{"compound": "Ti₂Te₅Se", "space_group": "No. 6", "method": "SCAN+rVV10", "remark": "doubtful: it includes the strain energy of another functional's geometry", "mixing enthalpy with respect to P21/m TiSe₃ and P21/m TiTe₃ [meV atom⁻¹]": 0.819}
{"compound": "TaWS3Se", "system": "Cl substituting for S (site 1 of 3) in a sheet, 1 in 18", "method": "DFT-LDA", "remark": "doubtful", "work function [eV]": 5.73}